DFT-PBEsol predicts that Mg3ZnSe2Te2 (C2) has a volume of 28 Å³ per atom.
DFT-HSE06 gives orthorhombic GePt (+3% biaxial strain in the (001) plane) a computed band gap of 0.0 eV. In the lab, unstrained GePt (B31, Pnma) shows a band gap of 0 eV (a metal, no gap).
DFT-HSE06 gives Al3RhSc3Si2 (P-62m, No. 189) a computed band gap of 0.0 eV.
DFT-HSE06 predicts that Al2GaY (P4/mmm, No. 123) (remark: without LO-TO splitting) has a highest zone-center phonon of 293 cm⁻¹.
DD-r2SCANH gives CsI3Zn (Cmc2_1, No. 36) a computed band gap of 5.7 eV.
DFT-r2SCAN predicts that ordered Lu2CS0.5Se0.5 (P-6m2, No. 187) (remark: doubtful: the average over energy may be far from the value at the Fermi level itself, and can even change the other way) has a density of states within about 0.2 eV of the Fermi level of 0.025 states/eV per atom.
EV93 gives Cl6Cu2InTl (R-3, No. 148) a mean electronic relative permittivity of 3.671 and a long-wavelength refractive index (mean over directions) of 1.916.
DFT-PBEsol gives Au2CrO2 (P-3m1, No. 164) (on the lattice of Ag2CrO2) a computed band gap of 0.0 eV.